First-principles data

Cd2AgInS4 in Cm; PET-MAD-S 1.6 (machine-learned potential); arithmetic mean of the Voigt and Reuss shear moduli: 12.84 GPa; Hill-averaged Young's modulus: 35.75 GPa; νH: 0.392; polycrystalline longitudinal sound velocity: 3.886 km/s; isotropic aggregate VS: 1.640 km/s; θD from the mean sound velocity: 188.7 K
Zn2CdMg3Te6 in P1, no. 1, Sb dopant on a Te site (Sb(Te)) (site 5 of 6), 1 in 24; r²SCAN; calculated largest energy gap near the Fermi level: 1.295 eV; calculated energy separation between the highest filled and lowest empty states: 0.297 eV
Sn2PbCs2Te4 in C2/m, no. 12; r²SCAN; average volume per atom: 40.7 A^3/atom
Rh4LiSn7 in P1, middle pair; r²SCAN (remark: doubtful: the cell, or its vacuum, may be too small for this result); pair interaction energy E_int (negative values indicate attraction): 0.109 eV
Au3PdHf2 in P4mm, no. 99, (110) face, 4.9 Å film; r2SCAN+rVV10+SOC; calculated band-gap energy: 0.00 eV
Co4Y2Si3P in P4mm, no. 99, neutral vacancy on the Si sublattice (V(Si)) (site 3 of 3), 40-atom cell; GGA-PBEsol (remark: doubtful: the average over energy may be far from the value at the Fermi level itself, and can even change the other way); spin polarization near the Fermi level: 7.79 %
MgCaSb2, (100) film, about 9 Å thick ({100} on the underlying tetragonal axes), with Li for the outermost Mg; LDA; D(E) averaged from about 0.2 eV below to about 0.2 eV above EF: 0.467 states/eV per atom
Zn2BeSe2Te in P3m1, no. 156, (11-20) face, 4.0 Å film; r2SCAN+D3(BJ); ionization energy: 6.00 eV